First-principles data

When the reaction Al(CH3)(Cp)* → Al(CH3)* + (Cp)* on Al-terminated γ-TiAl(110) is calculated with rev-vdW-DF2 (remark: this method puts whole depositions too far uphill), the reaction energy with each species adsorbed separately is -0.22 eV. We ran harmonic transition-state theory on optB88-vdW//rev-vdW-DF2 on the reaction Mo((CH3)3CN)2Cl* → Mo((CH3)3CN)Cl* + (CH3)3CN* on Mo(110) (remark: the same calculation in rev-vdW-DF2 missed its lab check on barriers; the saddle has no imaginary mode on a rigid slab) and found that its log10 of the forward rate constant in s⁻¹ at 200 °C is 9.4, its log10 of the forward rate constant in s⁻¹ at 300 °C is 9.9, its log10 of the forward rate constant in s⁻¹ at 400 °C is 10.2 and its log10 of the reverse rate coefficient in s⁻¹ per surface site at 300 °C, for unit coverages of the reacting species is 0.3. When interstitial Au diffusion in NTi [Fm3̄m] is calculated with DFT-r2SCAN, the Bader charge on Au at the saddle point is 0.07 e, the magnetic moment of Au at the transition state is 0.0 μB, the V_rel (saddle point) is 29.6 Å³, the shortest Au–N separation in the transition-state geometry is 1.93 angstrom and the shortest Au–Ti separation in the transition-state geometry is 2.23 angstrom. When solid Ga2Cl4H2 (molecular crystal, space group C2/c, 2 formula units per primitive cell) is calculated with rev-vdW-DF2 (remark: this method missed its lab check on differences between like compounds; melting and decomposition are ignored; a very soft mode may overstate the entropy and pressure; this functional's sublimation energies depend on the pseudopotentials), the log10 VP (Pa, -25 °C) is -0.7, the log10 VP (Pa, 25 °C) is 2.0, the log10 VP (Pa, 75 °C) is 3.9 and the sublimation point at 1 Torr is 300 K.